Simulation summary

At the HSE06+D3(BJ) level, TaW₃Se₈ in P6̄m2 (uniaxially strained by -2% along [112̄0]) shows a theoretical band gap of 0.0 eV.
According to HSE06, Cd₃BeS₂Te₂ in Pm has an electron effective mass m* of 0.18 m_0.